Simulation summary

[TASK] vacant O site near the boundary between non-crystalline SiO₂ and non-crystalline InGaZnO₄, z = 1.5 Å into a-SiO₂ (z = 0 at interface 2), bonding neighbors: 2 Si (remark: one site in one model; one charge is only metastable; includes a wider rearrangement of the stack; the carrier is trapped on other atoms nearby; a lower state of another sort isn't counted; not converged with the cell's size; the same calculation in HSE06 missed its lab check): (+2/0) charge transition level above the VBM of amorphous InGaZnO₄ = 2.94 eV